Simulation summary

- PdCu<sub>3</sub> (space group No. 139): DFT-LDA calculated band gap 0.00 eV [observed: PdCu3 (Fm-3m): band gap 0 eV (a metal, no gap)]